Simulation summary

## Hg5Cd2Te7 (space group R-3m)
PET-OMat-S (machine-learned potential) results
remark: without LO-TO splitting
highest optical phonon frequency at Γ: 103 cm^-1